First-principles data

r2SCAN+rVV10 run on Te2Se2O3 [P-62c] finished: density = 5.03 g/cm³, energy above competing phases = 184 meV/atom, cohesive energy = 3.25 eV/atom
r2SCAN+rVV10 run on monoclinic In₂Zn₂Se₅ [C2] finished: formation energy = -0.75 eV per atom
r2SCAN run on A15 GaNb₃ (221) surface [Pm3̄n] finished: work function = 3.91 eV
r2SCAN run on tetragonal AgBI₄ [I4̄] finished: shear modulus = 5.6 GPa, Young's modulus = 14.4 GPa
r2SCAN run on Ti9PbSi2C6 [R3m] finished: shear strain at the peak stress = 4 %, ideal shear strength of the (001) planes along a = 4.9 GPa
r2SCAN run on orthorhombic MnV₅Nb₂SiB₄ [Imm2], NM calculation finished: shear modulus = 82.2 GPa, Young's modulus = 220 GPa
r2SCAN run on CuIrO2 [P-6m2] finished: formation energy = -0.51 eV per atom
r2SCAN+rVV10 run on Ag2TaNbTe5 [P3m1] finished: formation energy = -0.23 eV per atom